phosphorus(III) chloride (P63) was studied in HSE06+D3, where its calculated band-gap energy equals 5.41 eV.
NaCa2InCl6 (R3) was studied in HSE06, where its calculated minimum vertical band gap equals 4.513 eV.